DFT results

* two-atom system of uncharged As and Kr in free space, head-on approach along the lowest potential curve found, at the stated c.m. energy: scalar-relativistic LDA (remark: not checked against measurements) turning-point distance for a collision energy of 1000 eV 0.612 Å, turning-point distance for a collision energy of 3000 eV 0.4265 Å
* CHCHCHCHCHCC on Mo(110): optB88-vdW//rev-vdW-DF2 (remark: the same calculation in rev-vdW-DF2 missed its lab check) energy of formation from CH4(g) and H2(g) 5.15 eV
* the gas-phase reaction TaCl5 + H2S → TaCl4(SH) + HCl: ωB97M-V//PBE0-D3(BJ) (remark: not checked against measurements; the barrier from the reactants' complex may be much higher) Δ‡H (one step, 298 K, from separated reactants) 29.3 kJ/mol, ΔG^‡ at 298 K, 1 bar for one step, referenced to isolated reactants 74 kJ/mol, ΔG^‡ at 500 K, 1 bar for one step, referenced to isolated reactants 103 kJ/mol, ΔG^‡ at 700 K, 1 bar for one step, referenced to isolated reactants 132 kJ/mol
* Si at the Σ11 (113)[1-10] symmetric tilt grain boundary of fcc Al, one solute per 0.93 nm² of boundary area: r2SCAN meta-GGA (remark: only its sign was checked against measurements) Rice-Wang change in work of separation per solute atom, solute left in its as-cleaved position (negative if embrittling) -0.23 eV, Δ(2γ_int), solute left at its as-cleaved site -0.04 J m-2
* SrIn3 (space group P63/mmc): r2SCAN meta-GGA unit-cell edge length a 7.281 Å, unit-cell parameter c 5.053 Å
* bare Cu(111) following sulfur adsorption, 18.2 × 10¹⁴ cm⁻² S added, simulation cell with a 0.66 nm² cross-section parallel to the surface: rev-vdW-DF2//r2SCAN+rVV10 (remark: a rebuilt layer, which a real surface needn't reach; r2SCAN+rVV10 missed its lab check on level shifts) work function Φ 5.69 eV, work function change upon surface modification 0.63 eV
* clean RuAl(110) surface after uptake of 16.0 Br atoms/nm², reaction Br(g) → Br(surface), simulation cell with a 1.00 nm² cross-section parallel to the surface: RPBE//r2SCAN+rVV10 (remark: r2SCAN+rVV10 missed its lab check; a rebuilt layer, which a real surface needn't reach; r2SCAN+rVV10's magnetism here may be an artefact) mean differential reaction energy over the range from zero to this coverage -1.96 eV
* SiMe2Cl2 adsorbed on bare TiN(100), coverage 0.86 per nm², intact: r2SCAN+rVV10 (remark: this method missed its lab check; partly dissociated, with a bond stretched by over 18%; at best metastable, as a reacted form is lower in r2SCAN+rVV10) E_slab+ads − E_slab − E_ads,free -1.60 eV
* diamond cubic silicon (space group Fd-3m), Fe_Si, total magnetic moment 3 μB for q = +1 and 4 μB for q = 0: HISS + one-dimensional multiphonon theory with HSE06 coupling (remark: a lower electronic state was found; the spin is unsure; from an extrapolated curve; such values missed their lab check badly, and real capture can be far faster) direct multiphonon hole capture cross-section at 300 K, charge state 0 1.9e-14 cm²
* cleavage of fluorine from surface-bound SiF2I2, with SiFI2 and F both staying adsorbed, on C54-TiSi2(111) terminated by silicon: harmonic transition-state theory on RPBE//rev-vdW-DF2 (remark: a lower path, on which other bonds change too, may exist; only an estimate, as no saddle converged) log10(k_rev/s⁻¹) at 300 °C, per site at unit coverages 0.0, log₁₀ of the surface reaction probability per collision from the gas phase at 300 °C -15.8
* layered hexagonal AlN (layers constrained to be planar) with 25% of the cations replaced by In atoms that fill adjacent basal planes one after another, unstrained Al36In12N48 supercell: r2SCAN meta-GGA (remark: not checked against measurements) cell parameter a 3.442 Å, c lattice parameter 4.396 Å
* shorted metal-ferroelectric-metal structure of Pca2_1 HfO2(001) with Al(111) as top and bottom electrodes, 8 cation planes thick, fcc Al strained to fit the film, abrupt single-domain model, polarization counted from cubic fluorite, at the interface that the polarization points toward: r2SCAN+rVV10 (remark: not checked against measurements; the electrode is strained by up to 7.3%) vertical distance between the outermost film cations and the electrode's surface plane 2.44 Å, interface-plane rumpling on the electrode side 0.20 Å, QTAIM charge per unit area on the closer half of the electrode 1.47 e/nm², average Bader charge of the film's outermost O atoms -1.46 e, max. height of film O above the film's terminating cation layer 0.46 Å
* monoclinic (P21/c) Hf0.5Zr0.5O2 with Mg on 6.25% of the cation sites and compensating vacancies on 3.12% of the O sites, clamped to the polar phase's (001) plane at -2% biaxial strain, in its own lowest orientation, one quasi-random Hf15Zr15Mg2O62 cell: DFT (PBEsol) (remark: not checked against measurements) direction-averaged clamped-strain static permittivity 17.7, clamped out-of-plane static dielectric constant with the long axis normal to the film and the 2-fold axis in-plane 15.8, direction-averaged optical permittivity 4.99, smallest principal static relative permittivity, strain-clamped 15.6, median principal value of the static relative permittivity tensor, constant strain 18.6, ε_max^S (static, largest principal value) 18.9
* β-silicon nitride, As_Si, net magnetization 1 μB (q = 0), 0 μB (q = -1), metastable geometry for q = -1: HSE06 hybrid DFT (remark: one charge is never the lowest (negative U); one vibration describes it poorly; from an extrapolated curve; such barriers missed their lab check, and real ones can be far lower) classical barrier for hole capture at charge state -1 (configuration-coordinate diagram) 1.49 eV
* the gas-phase dissociative electron attachment e⁻ + HfCl3(NiPr2) → HfCl2(NiPr2) + Cl⁻: r2SCAN-D4//ωB97X-D3(BJ) (remark: not checked against measurements) thermodynamic energy threshold E_thr at 0 K 1.81 eV
* bare Ru(0001), N atom (in N2; bonded to N) of reacted N2O (split into N2 (on Ru) and O (on Ru)), coverage 0.99 per nm²: RPBE ΔSCF on r2SCAN+rVV10 geometries (remark: not checked against measurements; other products may be lower) core-level N 1s binding-energy shift (relative to N bonded to N and O in gaseous N2O, after adding the adsorbate-free surface's work function) -8.75 eV
* thermal ALD of NbSi2 on Si-terminated NbSi2(10-12) from NbI5, then SiH2I2, doses: 10 Pa for 2 s then 100 Pa for 10 s, with 5 s purges: a mean-field microkinetic model on optB88-vdW//rev-vdW-DF2 (worse than guessing on published processes) (remark: this model missed its lab check; saturation is unsure, as dense layers rebuild the surface; etching; that may be false, as this functional puts deposition too far uphill; the amount may depend on the film's assumed reach) net areal density of Nb atoms added per cycle at 300 °C -5.0 atoms/nm², net areal density of Si atoms added per cycle at 300 °C -10 atoms/nm², net areal density of Nb atoms added per cycle at 400 °C -5.0 atoms/nm², net areal density of Si atoms added per cycle at 400 °C -10 atoms/nm²
* an isolated pair of neutral V and Cd atoms, lowest electronic state found, head-on collision, by centre-of-mass energy: scalar-relativistic LDA (remark: not checked against measurements) turning-point distance for a collision energy of 1000 eV 0.603 Å, turning-point distance for a collision energy of 3000 eV 0.4191 Å
* amorphous HfO2 with 6.7 OH groups/nm², C atom (bonded to H, O and C, and to O of the surface) of intact adsorbed MeCHO, adsorbed at an areal density of 0.84/nm²: r2SCAN ΔSCF on r2SCAN+rVV10 geometries (remark: not checked against measurements; one small patch, and a learned potential made the glass; a bond of the surface opens) core-level C 1s binding-energy shift (relative to C bonded to H, O and C in gaseous MeCHO) -1.67 eV, initial-state part of the C 1s shift (relative to C bonded to H, O and C in gaseous MeCHO) 0.25 eV, final-state (screening) part of the C 1s shift (relative to C bonded to H, O and C in gaseous MeCHO) -1.92 eV
* Ge–Si oxidation reaction between HO2⁻ and the Ge(GeH3)(SiH3)(OH)–SiH3 molecular cluster model of SiGe in aqueous solution, multistep oxidation in 1 M etchant with 3 extra explicit solvent waters: ωB97M-V/SMD//B3LYP-D4 (remark: this method missed its lab check) relative free energy of the product complex (PC) at 25 °C, with the sum of the isolated reactants set to zero -445.1 kJ/mol
* zinc-blende ZnSe (space group F-43m), Sn on Zn's site, charge +2, no free-carrier scattering: r2SCAN + T-matrix and Boltzmann transport (remark: this method missed its lab check on dopants that give free carriers; the defect's scattering is probably a little low; the change in the bonds probably reaches beyond the atoms calculated) lattice thermal conductivity κL (300 K, 1e17 defects/cm³) 18.2 W/m-K, phonon thermal conductivity at 300 K and a defect density of 1 × 10¹⁸ cm⁻³ 18.1 W/m-K, lattice thermal conductivity at 300 K for a defect concentration of 1 × 10¹⁹ cm⁻³ 17.6 W/m-K, lattice contribution to the thermal conductivity at 300 K with 1 × 10²⁰ defects per cm³ 14.5 W/m-K, lattice thermal conductivity κL (300 K, 1e21 defects/cm³) 7.58 W/m-K
* ligand-exchange pathway from Al(CH3)2Cl + AlH3 to AlH(CH3)2 + AlH2Cl in the gas phase: collision-limit rate theory on ωB97M-V//ωB97X-D3(BJ) (remark: not checked against measurements; no saddle was found, and the real rate may be far lower; the pair may be trapped as a complex) decadic logarithm of an upper limit on the reaction rate constant in cm³ per molecule per second at 100 °C in the high-pressure limit -10.1, decadic logarithm of an upper limit on the reaction rate constant in cm³ per molecule per second at 200 °C in the high-pressure limit -9.8, decadic logarithm of an upper limit on the reaction rate constant in cm³ per molecule per second at 300 °C in the high-pressure limit -9.6, decadic logarithm of an upper limit on the reaction rate constant in cm³ per molecule per second at 400 °C in the high-pressure limit -9.5
* ZnTe (space group F-43m), C on Te's site, with the pure elements as reservoirs: HSE06 hybrid DFT (remark: not checked against measurements) formation energy ΔEf with the Fermi level at the center of the bandgap 4.13 eV, stable charge state q at midgap EF -2 e, formation energy in the 0 charge state with the Fermi level at the valence band maximum 5.94 eV, formation energy in the -1 charge state with the Fermi level at the valence band maximum 6.00 eV, formation energy in the -2 charge state with the Fermi level at the valence band maximum 6.46 eV
* S_Al at the NiAl(110)/α-quartz SiO2(0001) coincidence interface with O-terminated SiO2, one impurity atom per 1.74 nm², near-coincidence match of 15:8 surface cells, in-plane rotation 30°, misfit accommodated by straining SiO2 2.9% and 0.8%: RPBE (remark: the same calculation in r2SCAN missed its lab check; an idealized interface, with no sites tried inside the SiO2; the partner has distorted; a lower, rearranged form isn't counted; the conductor would break within itself first; the fracture surfaces are metastable; the bare oxygen-rich face may have a lower form) Rice-Wang embrittlement energy per solute atom, signed negative for embrittlers and positive for cohesion enhancers, solute ending up on the NiAl fracture surface -2.11 eV